Calculated properties

Cd6S5Se (space group P-4m2, tetragonal), substitutional indium on the cadmium site (site 1 of 3), 1 in 12 by DFT (LDA) (remark: doubtful: it includes the strain energy of another functional's geometry) → substitutional energy 0.77 eV
B2Fe2NbTa (space group Amm2, orthorhombic), substitutional cobalt on the iron site (next to 1 B, 4 Fe, 1 Nb and 4 Ta), 1 in 10 by hybrid DFT (HSE06) → substitutional energy -0.50 eV
AgCu7 (space group Cmmm), Au substituting for Ag, 1 in 4 by DFT-PBEsol → substitutional energy -0.48 eV
MnNi3S4 (space group P-43m, cubic), substitutional selenium on the sulfur site, 1 in 16 by r2SCAN+rVV10+SOC → substitutional energy 0.48 eV
HfTiSb (space group P4/nmm), Sn substituting for Sb, 1 in 8 by DFT-PBEsol → substitutional energy 0.39 eV
SnS2 (space group I41/amd), Pb substituting for Sn, 1 in 8 by PET-OMat-S (machine-learned potential) → substitutional energy 1.22 eV
MnFePtNi5 (space group Pmmm), V substituting for Mn, 1 in 4 by DFT-PBEsol → substitutional energy -0.50 eV
MgCd2HgTe4 (space group I-42m), Al substituting for Hg, 1 in 4 by DFT (r2SCAN) (remark: doubtful) → substitutional energy 0.21 eV
TaW3S4Se4 (space group Pmm2), Sb substituting for Se (next to 3 W), 1 in 8 by MS1 (remark: doubtful: it includes the strain energy of another functional's geometry) → substitutional energy 2.17 eV
Ir2MgMo (space group P4/mmm, tetragonal), substitutional tungsten on the molybdenum site, 1 in 8 by DFT-PBEsol → substitutional energy -0.06 eV
Cl3FrMn (space group P6_3/mmc, hexagonal), substitutional aluminum on the manganese site, 1 in 6 by DFT-PBEsol → substitutional energy -0.87 eV
Si (space group Ia-3, cubic), beryllium substitutional, 1 in 64 by DFT-PBEsol → substitutional energy 0.98 eV
Mn5Si3-type Nb5Si3, substitutional rhodium on the niobium site (8-fold site), 1 in 20 by optB86b-vdW (remark: doubtful: it includes the strain energy of another functional's geometry) → substitutional energy 0.33 eV
AlIn2Mg9 (space group P4/mmm, tetragonal), substitutional calcium on the magnesium site (site 1 of 4), 1 in 36 by hybrid DFT (HSE06) → substitutional energy -0.02 eV
Cd2Hg2SeTe3 (space group P-4m2), Ga substituting for Hg, 1 in 8 by hybrid DFT (HSE06) (remark: doubtful: it includes the strain energy of another functional's geometry) → substitutional energy 0.42 eV
wurtz-stannite Ag2CdGeS4, substitutional silicon on the germanium site, 1 in 4 by SCAN+rVV10 (remark: doubtful: it includes the strain energy of another functional's geometry) → substitutional energy -1.13 eV
FeNiZr4 (space group I422, tetragonal), substitutional copper on the iron site, 1 in 4 by DFT-PBEsol → substitutional energy -0.02 eV
Cu3Au-type Pt3Ti, substitutional cerium on the titanium site, 1 in 8 by hybrid DFT (HSE06) → substitutional energy -0.06 eV
half-Heusler TiPtGe (space group F-43m), Ru substituting for Ge, 1 in 8 by MACE-MPA-0+D3(BJ) (machine-learned potential) → substitutional energy 3.18 eV
Ge3Nb3Ti2 (space group P6_3/mcm, hexagonal), substitutional zirconium on the titanium site, 1 in 8 by DFT (r2SCAN) → substitutional energy 0.53 eV
ordered Sc0.75In0.25N (space group Cmmm, orthorhombic), substitutional titanium on the scandium site (site 3 of 3), 1 in 12 by DFT-PBEsol → substitutional energy 0.74 eV
Hf3Si2 (space group P4/mbm), Be substituting for Si, 1 in 12 by DFT-PBEsol → substitutional energy 1.73 eV
O4SiZn2-II, substitutional selenium on the silicon site, 1 in 6 by DFT (LDA) (remark: doubtful: it includes the strain energy of another functional's geometry) → substitutional energy 8.34 eV
laitakarite (Bi4Se3) (space group R-3m, rhombohedral), substitutional gold on the bismuth site (3-fold site), 1 in 16 by mBEEF (remark: doubtful: it includes the strain energy of another functional's geometry) → substitutional energy 0.50 eV